Simulation summary

wurtzite gallium(III) nitride (P63mc, no. 186), temperature: 300 by r2SCAN => phonon thermal conductivity κph in the direction where it is highest, from the Boltzmann equation with r2SCAN at room temperature 232.22 W/(m K), isotopically pure average lattice thermal conductivity at room temperature (r2SCAN, BTE) 314.73 W/(m K), four-phonon (4ph) share of scattering among the phonons responsible for heat transport at room temperature from the Peierls–Boltzmann equation in r2SCAN 6.0 %, Λ50 at room temperature (phonon BTE, r2SCAN) 356.7 nm, κph,a (300 K, r2SCAN BTE) 229.64 W/(m K), r2SCAN lattice thermal conductivity κL in the b direction at room temperature from the phonon Boltzmann equation 229.64 W/(m K); vs lab value: thermal conductivity 2 W/(cm K), or 200 W/(m K) (single crystal, 1e+18 carriers per cm³, in the basal plane, 298 K, n-type, laser flash)
ordered Mg0.75Zn0.25O (Pm-3m, no. 221) by r2SCAN => phonon thermal conductivity κph in the direction where it is highest, from the Boltzmann equation with r2SCAN at room temperature 23.15 W/(m K)
lanthanum molybdenum oxide (LaMo3O6) (P-1, no. 2), temperature: 300 by r2SCAN => phonon thermal conductivity κph in the direction where it is highest, from the Boltzmann equation with r2SCAN at room temperature 12.91 W/(m K), isotopically pure average lattice thermal conductivity at room temperature (r2SCAN, BTE) 11.24 W/(m K), four-phonon (4ph) share of scattering among the phonons responsible for heat transport at room temperature from the Peierls–Boltzmann equation in r2SCAN 2.0 %, Λ50 at room temperature (phonon BTE, r2SCAN) 51.7 nm, κph,a (300 K, r2SCAN BTE) 12.83 W/(m K), r2SCAN lattice thermal conductivity κL in the b direction at room temperature from the phonon Boltzmann equation 12.81 W/(m K)
manganese silicon nitride (MnSiN2) (Pna21, no. 33), temperature: 300 by r2SCAN (remark: without scattering by spins) => phonon thermal conductivity κph in the direction where it is highest, from the Boltzmann equation with r2SCAN at room temperature 44.34 W/(m K), isotopically pure average lattice thermal conductivity at room temperature (r2SCAN, BTE) 43.81 W/(m K), κph,a (300 K, r2SCAN BTE) 44.34 W/(m K), r2SCAN lattice thermal conductivity κL in the b direction at room temperature from the phonon Boltzmann equation 42.62 W/(m K), r2SCAN BTE lattice thermal conductivity along c at room temperature 44.20 W/(m K)
MoP2S2 (P3m1), temperature: 300 by r2SCAN+rVV10 => phonon thermal conductivity κph in the direction where it is highest, from the Boltzmann equation with r2SCAN at room temperature 86.26 W/(m K), isotopically pure average lattice thermal conductivity at room temperature (r2SCAN, BTE) 62.35 W/(m K), four-phonon (4ph) share of scattering among the phonons responsible for heat transport at room temperature from the Peierls–Boltzmann equation in r2SCAN 9.6 %, Λ50 at room temperature (phonon BTE, r2SCAN) 105.4 nm, κph,a (300 K, r2SCAN BTE) 86.26 W/(m K), r2SCAN lattice thermal conductivity κL in the b direction at room temperature from the phonon Boltzmann equation 86.26 W/(m K)
ZnGa2GeN4 (Pmn21, no. 31), temperature: 300 by r2SCAN => phonon thermal conductivity κph in the direction where it is highest, from the Boltzmann equation with r2SCAN at room temperature 95.45 W/(m K), isotopically pure average lattice thermal conductivity at room temperature (r2SCAN, BTE) 99.12 W/(m K), four-phonon (4ph) share of scattering among the phonons responsible for heat transport at room temperature from the Peierls–Boltzmann equation in r2SCAN 3.4 %, Λ50 at room temperature (phonon BTE, r2SCAN) 570.8 nm, κph,a (300 K, r2SCAN BTE) 88.00 W/(m K), r2SCAN lattice thermal conductivity κL in the b direction at room temperature from the phonon Boltzmann equation 89.17 W/(m K)
Li3Be3As2P (Cmme, no. 67) by r2SCAN => phonon thermal conductivity κph in the direction where it is highest, from the Boltzmann equation with r2SCAN at room temperature 5.92 W/(m K)
chalcopyrite CdSiSb2, temperature: 300 by r2SCAN => phonon thermal conductivity κph in the direction where it is highest, from the Boltzmann equation with r2SCAN at room temperature 6.40 W/(m K), isotopically pure average lattice thermal conductivity at room temperature (r2SCAN, BTE) 6.31 W/(m K), four-phonon (4ph) share of scattering among the phonons responsible for heat transport at room temperature from the Peierls–Boltzmann equation in r2SCAN 17.7 %, Λ50 at room temperature (phonon BTE, r2SCAN) 190.1 nm, κph,a (300 K, r2SCAN BTE) 6.40 W/(m K), r2SCAN lattice thermal conductivity κL in the b direction at room temperature from the phonon Boltzmann equation 6.40 W/(m K)